{"compound": "Mg2ZnS3", "space_group": "No. 71", "method": "GGA-PBE", "density ρ [g/cm3]": 3.333, "average nearest-neighbor distance ⟨dNN⟩ [Å]": 2.576, "a-axis length [Å]": 3.670, "lattice constant b [Å]": 5.192, "unit-cell edge length c [Å]": 10.99, "⟨d⟩ from the S site to its 6 NNs [Å]": 2.594}